DFT results

formula, space group, system, method, remark, result
epsilon-FeSi, -, "scandium-for-iron substitution, on 1 of 32 sublattice sites", DFT-r2SCAN, "doubtful: the cells may be in different spin or electronic states, so their differences needn't come from the stated change", lattice parameter along the a axis 4.459 Å; average of the 13 shortest interatomic distances from the doping site 2.623 Å; ΔV/V (per-atom volumes) 3.842 %
Ir3Ni5Si8, "Cm, no. 8", -, DFT-HSE06, -, "near-Fermi-level density of states (DOS, window half-width ≈ 0.4 eV) 0.143 states/eV per atom"
Nb3Mo2CrC5N, "Cm, no. 8", -, DFT-PBEsol, not the ground state, total magnetic moment per atom 0.09 μ_B/atom
Zr2ZnC, "Cmcm, no. 63", "(0 0 1)-oriented surface, thickness t = 4.5 Å", DFT-PBEsol, -, γ_surf 1.76 J/m²
Cr3Ir, "Pm-3n, no. 223", "magnesium-for-iridium substitution, 25% Mg substitution", AM05, -, "near-Fermi-level density of states (DOS, window half-width ≈ 0.4 eV) 1.181 states/eV per atom"
Zr2Rh2In, "P4/mbm, no. 127", "neutral indium antisite on the rhodium site, 30 atoms per supercell, pure elements as reference", DFT-HSE06, doubtful: it includes the strain energy of another functional's geometry, formation energy 1.53 eV
CdSnSe2, P-1, "neutral H interstitial, 24-atom cell, from the pure elements", DFT-r2SCAN, -, formation energy 1.50 eV
W2Co2NiRh, "C2, no. 5", -, SevenNet-l3i5 (machine-learned potential), -, atomic volume 13.1 Å3/atom